{"formula": "CuPtSbS2", "sg": "Cmc2_1", "xc": "GGA-PBEsol", "energy of formation [eV/atom]": -0.42}
{"formula": "Ge7C", "sg": "Amm2", "case": "+0.8% biaxial strain in the (001) plane", "xc": "DFT-LDA", "density of states within about 0.2 eV of the Fermi level [states/eV per atom]": 0.101, "energy relative to the unstrained cell [meV/atom]": 1.184, "mean in-plane stress, positive in tension [GPa]": 1.209}
{"formula": "In3P2Sb", "sg": "P3m1", "xc": "GGA-PBEsol", "energy of formation [eV/atom]": -0.11}
{"formula": "ScCaLiF6", "sg": "P-6", "xc": "DFT-LDA", "hole mass (harmonic mean over directions) [m_e]": 5.359}
{"formula": "InGeSbS", "sg": "P3m1", "case": "on the lattice of InGeAsS", "xc": "r2SCAN+D3(BJ)", "remark": "without LO-TO splitting", "top optical phonon [cm-1]": 297}
{"formula": "HfZrAl", "sg": "P63/mmc", "xc": "BEEF-vdW", "remark": "without LO-TO splitting", "top optical phonon [cm-1]": 296}
{"formula": "Al4NP2Bi", "sg": "P-4m2", "case": "on the lattice of Al4NP2Sb", "xc": "PET-MAD-S 1.6 (machine-learned potential)", "lowest optical phonon at the zone centre (negative if imaginary) [cm⁻¹]": 49.90}
{"formula": "Hf2Pd3Ag", "sg": "P4mm", "xc": "GGA-PBEsol", "lowest optical phonon at the zone centre (negative if imaginary) [cm⁻¹]": 79.27}